Simulation summary

According to hybrid DFT (HSE06), the point defect V_Cu⁰ in Cu2Se5Sr2Zr (space group #12) (30-atom cell) has a computed largest spacing between adjacent energy levels near the Fermi level of 0.676 eV and a computed energy of the lowest unoccupied state relative to the highest occupied state of 0.000 eV.

According to hybrid DFT (HSE06), the point defect Se_I (site 3 of 3) in I4O3W2 (space group #2) (1 in 16) (remark: doubtful: a hybrid seldom loses a moment, so this one has probably kept a false state from its start) has a computed largest spacing between adjacent energy levels near the Fermi level of 0.316 eV, a computed energy of the lowest unoccupied state relative to the highest occupied state of 0.000 eV, a total magnetic moment per cell of 0.000 Bohr magnetons and a maximum local spin moment of 0.323 Bohr magnetons.

At the hybrid DFT (HSE06) level, the point defect Fe_Sn in tin disulfide (SnS2) (space group #227) (25% Fe) (remark: doubtful) shows a computed largest spacing between adjacent energy levels near the Fermi level of 0.697 eV. When undoped SnS2 (2H) is measured, the band gap is 2.18 eV.

At the DFT (r2SCAN) level, the point defect V_Zn⁰ (site 1 of 2) in Cd2Mg3O7Zn2 (space group #8) (42-atom cell) shows a computed largest spacing between adjacent energy levels near the Fermi level of 1.287 eV and a computed energy of the lowest unoccupied state relative to the highest occupied state of 0.000 eV.

At the vdW-DF2 level, the point defect Se_Nb in Ba3Nb2O9Sr (space group #164) (1 in 4) shows a computed largest spacing between adjacent energy levels near the Fermi level of 1.999 eV and a computed energy of the lowest unoccupied state relative to the highest occupied state of 0.121 eV.

According to hybrid DFT (HSE06), C2Ge7Si7 (space group #8) has a computed largest spacing between adjacent energy levels near the Fermi level of 0.232 eV and a computed energy of the lowest unoccupied state relative to the highest occupied state of 0.232 eV.

At the hybrid DFT (HSE06) level, the point defect H_i⁰ in AsCd4P2Rb (space group #166) (32-atom cell) shows a computed largest spacing between adjacent energy levels near the Fermi level of 0.322 eV and a computed energy of the lowest unoccupied state relative to the highest occupied state of 0.000 eV.

According to hybrid DFT (HSE06), As substituting for Te in Cu2Al2S3Te (space group C2) (1 in 4) has a computed largest spacing between adjacent energy levels near the Fermi level of 1.569 eV, a computed energy of the lowest unoccupied state relative to the highest occupied state of 0.629 eV, a total magnetic moment per cell of 1 Bohr magnetons and a maximum local spin moment of 0.224 Bohr magnetons.